Computed values

compound	case	theory	remark	result
aqueous cleavage of the Si-C bond of SiF3-C≡CH (a cluster model of a low-k film, as made or after a plasma) by water	model with 3 extra explicit waters, reacting associatively in pure water	r²SCAN-D4/SMD//B3LYP-D4	this method missed its lab check; in ωB97M-V/SMD it lies below a neighboring minimum, so is no barrier from that side	Gibbs energy ΔG of transition state 2 (transfer of hydrogen) relative to the infinitely separated reactants at 25 °C -4.9 kJ mol⁻¹
Si–O bond cleavage in Si(OSiH3)2F-OSiH3 (a cluster model of SiO2) by F⁻ in aqueous solution	3 additional explicit water molecules, 1 M etchant, associative mechanism	PBE0-D3(BJ)/SMD//B3LYP-D4	this method missed its lab check; no saddle was found, so a constrained structure stands in for it	ΔG_TS2 relative to the free reactants (Si-O breaking, T = 25 °C) 75.7 kJ mol⁻¹
aqueous HF2⁻ cleavage of the Si-Sb bond of the Si(OH)3-SbH2 cluster, a model of antimony-doped silicon	3 additional explicit water molecules, 1 M etchant, associative mechanism	ωB97M-V/C-PCM//B3LYP-D4	this method missed its lab check; in ωB97M-V/SMD it lies below a neighboring minimum, so is no barrier from that side	ΔG_TS2 relative to the free reactants (Si-Sb breaking, T = 25 °C) 18.9 kJ mol⁻¹
the aqueous cleavage of the Si-N bond of Si(NH2)3-NH2 (a cluster model of silicon nitride) by HF2⁻ with NH4⁺	3 further explicit waters, etchant at 1 mol/L, its parts already together, associative path	ωB97M-V/SMD//B3LYP-D4	this method missed its lab check	Gibbs energy ΔG of transition state 2 (transfer of hydrogen) relative to the infinitely separated reactants at 25 °C -21.9 kJ mol⁻¹; ΔG(INT3, adduct) vs. separated reactants at 25 °C -35.7 kJ mol⁻¹